DFT results

[rSCAN] TiAl3-type Ga3Ta: density of states within about 0.4 eV of the Fermi level = 0.211 states/eV per atom
[PBE] ordered Hf0.5Zr0.5C (No. 123): density of states within about 0.4 eV of the Fermi level = 0.152 states/eV per atom
[LDA] ordered Ge0.5SiSn0.5C (No. 156): density of states within about 0.4 eV of the Fermi level = 0.116 states/eV per atom
[GFN1-xTB (tight binding)] TiMoS4 (P-6m2) (remark: doubtful: it relaxed to a cell whose proportions differ from the given one's by over 8%): density of states within about 0.4 eV of the Fermi level = 0.435 states/eV per atom
[r²SCAN+rVV10] ordered Sn0.125Si0.375Ge0.5 (No. 156), Sn_i[0], 32-atom cell: density of states within about 0.4 eV of the Fermi level = 0.118 states/eV per atom
[LDA] IrTi3Si4 (No. 6): density of states within about 0.4 eV of the Fermi level = 0.551 states/eV per atom
[SCAN] B1 YS, N_i[0], 32-atom cell: density of states within about 0.4 eV of the Fermi level = 0.395 states/eV per atom
[r2SCAN] SnAgSc (No. 189), Pb_Ag, 16.7% Pb: density of states within about 0.4 eV of the Fermi level = 0.506 states/eV per atom
[PBE] hcp Cd (No. 194), Ag_Cd, under +2% of biaxial strain in the (0001) plane, 6.25% Ag: density of states within about 0.4 eV of the Fermi level = 0.325 states/eV per atom
[r²SCAN+D3(BJ)-ATM] HfZr3Nb2N6 (P-6m2), Sn substituting for Zr (site 1 of 2), 16.7% Sn: density of states within about 0.4 eV of the Fermi level = 0.315 states/eV per atom
[PBEsol] Ga3P2Sb (No. 156), Sb_P[0] (site 2 of 2), 24-atom cell: density of states within about 0.4 eV of the Fermi level = 0.058 states/eV per atom
[MS2] AlB2-type TiB2: density of states within about 0.4 eV of the Fermi level = 0.126 states/eV per atom